First-principles data

gaseous PdOF, name: fluorooxopalladium by ωB97X-D3(BJ) => Pd-O distance 1.747 Å, Pd-F distance 1.894 Å, F-Pd-O angle 180 degrees